Computed values

Mg2AsI in R3m, (11-20) face, 6.7 Å thick layer; HSE06@PBE; conduction band minimum below the vacuum level 3.3 eV
MgZnO2 in P3m1, (11-20) surface, 6.5 Å film; GGA-PBEsol; conduction band minimum below the vacuum level 3.6 eV
3C-SiC, (110) face, H-capped slab of thickness 9.2 Å; GGA-PBEsol; conduction band minimum below the vacuum level 3.2 eV
MgO, (001) film, about 10 Å thick, with Ge for the outermost Mg; GGA-PBEsol; conduction band minimum below the vacuum level 3.2 eV
BaCdPF in P4/nmm, (100) face, 13.1 Å thick layer; PBE+D3(BJ); conduction band minimum below the vacuum level 2.4 eV
Hf2ZrS6 in R-3, sheet, 1L nanosheet; optB86b-vdW; conduction band minimum below the vacuum level 5.3 eV
GeSiO4 in P21, (001) surface, 14.3 Å film; optB88-vdW; conduction band minimum below the vacuum level 5.7 eV
Ga2Al2GeO8 in C2/m, (001) face, 7.6 Å thick layer; WC; conduction band minimum below the vacuum level 5.5 eV
Sc2O3 in P-3m1, (0001) surface, 5.5 Å film; PW91; conduction band minimum below the vacuum level 3.1 eV
Sn2SSe in Pmc21, sheet, 2 monolayers; HSE06@PBE (remark: doubtful); conduction band minimum below the vacuum level 3.4 eV
ZnSiN2 in R3m, (11-20) face, 7.7 Å thick layer; GGA-PBE; conduction band minimum below the vacuum level 4.3 eV
In2AlP2As in P3m1, (11-20) surface, 4.1 Å film; LDA; conduction band minimum below the vacuum level 3.9 eV
RbF in Fm-3m, (001) face, 8.2 Å thick layer; GGA-PBE; conduction band minimum below the vacuum level 0.8 eV
Rb3BrI2 in P4/mmm, (110) surface, 6.0 Å film; vdW-DF-C09; conduction band minimum below the vacuum level 1.1 eV
Li2HCl in R-3m, (11-20) face, 15.0 Å thick layer; PW91; conduction band minimum below the vacuum level 1.8 eV
HfZr2Se6 in R-3, sheet, 1L nanosheet; r²SCAN+D3(BJ); conduction band minimum below the vacuum level 5.1 eV
GeSb2SeTe3, sheet; LDA (remark: doubtful); conduction band minimum below the vacuum level 4.3 eV
wurtzite InSb in P63mc, (10-10) surface, 16.1 Å film; PBEsol+D3(BJ); conduction band minimum below the vacuum level 4.1 eV [measured: InSb (F-43m): electron affinity 4.59 eV (300 K)]
BiSbSTe2 in Pm, (010) face, 14.7 Å thick layer; r²SCAN; conduction band minimum below the vacuum level 4.3 eV
Pb3Se2Te in Immm, (001) surface, 19.8 Å film; r²SCAN; conduction band minimum below the vacuum level 4.0 eV
GeSb2Te4, sheet; LDA (remark: doubtful); conduction band minimum below the vacuum level 4.6 eV
InGaP2 in Pmn21, (100) surface, 8.0 Å film; GGA-PBEsol; conduction band minimum below the vacuum level 4.0 eV
MgSiO3 in C2/m, (100) face, 20.7 Å thick layer; GGA-PBEsol; conduction band minimum below the vacuum level 3.3 eV
rock-salt LiBr in Fm-3m, (001) face, 16.2 Å thick layer; GGA-PBEsol; conduction band minimum below the vacuum level 1.7 eV
SnGeTe2 in Cm, (010) face, 4.3 Å thick layer; HSE06; conduction band minimum below the vacuum level 3.7 eV
SiS2, (110) film, about 14 Å thick, with Se for the outermost S; HSE06; conduction band minimum below the vacuum level 3.9 eV
Ga2Al2PN3 in Fmm2, (110) surface, 7.2 Å film; GGA-PBE; conduction band minimum below the vacuum level 3.8 eV
GeSi2 in C2/c, (001) face, H-capped slab of thickness 9.7 Å; GGA-PBE; conduction band minimum below the vacuum level 3.7 eV
Ga5P3As2 in R3m, (11-20) face, 3.9 Å thick layer; GGA-PBEsol; conduction band minimum below the vacuum level 3.8 eV
CdZn2S3 in I-4m2, (100) face, 5.9 Å thick layer; GGA-PBE; conduction band minimum below the vacuum level 3.9 eV
Al2SeS, sheet; PBE+D3(BJ) (remark: doubtful); conduction band minimum below the vacuum level 4.0 eV
CuPt-ordered InGaSb2, (11-20) face, 6.8 Å thick layer; GGA-PBE; conduction band minimum below the vacuum level 4.4 eV